Zr4Ti7SbO24 in P1 was studied in r²SCAN, where its formation enthalpy equals -3.29 eV per atom.
K2AlH5 in P4/mmm was studied in HSEsol, where its magnetization M equals 0.00 μB/atom.
Within r²SCAN, a (110)-oriented surface of Fe2CoSn in Cmcm is found to have a surface energy γ of 1.09 J/m2.
ScTaC2 in Pnma was studied in r²SCAN, where its computed bandgap equals 0.00 eV.
Within r²SCAN, LiSiB in P-6m2 is found to have a formation enthalpy of -0.04 eV per atom.
NdMg2SbO6 in R-3 was studied in r²SCAN, where its shear modulus G equals 77 GPa and its modulus of elasticity equals 194 GPa.
The (110) surface of Cd6Te5S in P-421m was studied in r²SCAN+rVV10, where its surface energy γ equals 0.39 J/m2.
FeIrAl2 in Fm-3m was studied in r²SCAN, where its volume per atom equals 12.7 Å^3/atom.